| formula | space group | system | method | remark | result |
|---|---|---|---|---|---|
| gas-phase dissociative ionization e⁻ + PhNMe2 → C8H10N (SMILES [CH2]N(C)c1ccccc1) + H⁺ + 2 e⁻ | - | parent molecule: N,N-dimethylaniline | r2SCAN-D4//ωB97X-D3(BJ) | - | thermochemical threshold Eth(0 K) 17.22 eV |
| oxygen vacancy point defect in non-crystalline InGaZnO4 | - | mean over O sites bonded to 2 In + 1 Zn | r²SCAN | a learned potential made the glass; not checked against measurements | relative site energy versus the average O site (q = +2) 0.01 eV |
| a-Ga2O3 | - | O atom (of a hydroxyl; neighbours Ga at 2.00 Å (which has 6 O), Ga at 2.00 Å (5 O), Ga at 2.32 Å (5 O); H at 1.006 Å; 1.01 Å from the defect) at interstitial H (charge +1; as a hydroxyl; nearest metals Ga at 2.4 Å, Ga at 2.5 Å, Ga at 2.6 Å, Ga at 2.6 Å and Ga at 2.7 Å) | r2SCAN with a full core hole | such values missed their lab check; a learned potential made the glass | O K-edge onset energy relative to that of the same atom in the defect-free cell 0.93 eV; O K-edge XAS centroid shift vs. the same atom in the defect-free structure 0.60 eV |
| hexagonal silicon nitride | P6_3/m | β-Si3N4-type structure, in uniaxial strain normal to (11-20), lateral lattice held | r²SCAN | - | stored elastic energy at 18% elongation 384.4 meV/atom; stored elastic energy at 20% elongation 456.9 meV/atom; stored elastic energy at 21% elongation 496.5 meV/atom; stored elastic energy at 21.8% elongation 524.5 meV/atom; stored elastic energy at 22.5% elongation 551.8 meV/atom; stored elastic energy at 24% elongation 602.4 meV/atom |